Calculated properties

PBEsol run on O at the Σ17 (530)[001] symmetrical tilt grain boundary in body-centred cubic Mo, 1 solute atom per 0.87 nm² (remark: the same calculation in r2SCAN missed its lab check) finished: lowest segregation energy, referenced to an interstitial site in bulk Mo (negative values favour segregation) = -2.23 eV